DFT results

An O atom (bonded to 2 In and 2 Zn; 3.86 Å from the defect) at interstitial H (charge -1; as H on metal; nearest metals In at 1.8 Å, In at 2.8 Å, Zn at 3.1 Å, Ga at 3.1 Å and Zn at 3.3 Å) in a-InGaZnO4 (cooling rate 270 K/ps) was studied in LAK on r²SCAN geometries (remark: such values missed their lab check; a learned potential made the glass; usually not the lowest form at this charge), where its ¹⁷O QCC (C_Q) equals 2.79 MHz.